DFT results

compound & system & theory & remark & result \\
\hline
hydroxylated (-111) surface of monoclinic ZrO$_{2}$, with 4.5 bridging OH groups per nm² & reaction OH* + BuSH → SBu* + H2O (BuSH = butanethiol), 1.33 nm² surface unit cell, gas-phase pressure of 10 Pa & transition-state theory on rev-vdW-DF2//r2SCAN+rVV10 & not checked against measurements & k$_{B}$ T² d ln k$_{des}$/dT for the gaseous product at 250 °C 0.93 eV; log10 of the first-order rate constant for desorption of the gaseous product in s⁻¹ at 250 °C 7.4 \\
atomic P adsorbed on Al/Rh-terminated RhAl(110) & - & optB88-vdW//rev-vdW-DF2 & the same calculation in rev-vdW-DF2 missed its lab check & E$_{form}$ using PH$_{3}$ gas and H$_{2}$ gas as references -0.85 eV \\